| Compound | System | Method | Remark | Onset of the O K-edge absorption (where the cross-section reaches 0.25 Mb) [eV] | Centroid of the O K-edge absorption (over 528 to 548 eV) [eV] | Peak energy of the O K-edge absorption (1st of 2 peaks) [eV] | Peak energy of the O K-edge absorption (2nd of 2 peaks) [eV] |
|---|---|---|---|---|---|---|---|
| In-Ga-Zn oxide (amorphous, 10:1:1 metal atomic ratio) | O atom (of a hydroxyl; neighbours Zn at 2.00 Å (which has 5 O), In at 2.24 Å (6 O), In at 2.32 Å (6 O); H at 0.990 Å; 0.99 Å from the defect) at interstitial H (charge +1; as a hydroxyl; nearest metals Zn at 2.5 Å, In at 2.8 Å, In at 2.9 Å, In at 3.0 Å and In at 3.0 Å), broadened by 1 eV, energy scale aligned to the experimental peak of ZnO | r2SCAN with a full core hole | such values missed their lab check; a learned potential made the glass; the structure isn't a minimum in HSE06; includes a lasting rearrangement of the glass | 533.36 | 539.35 | 536.3 | 539.2 |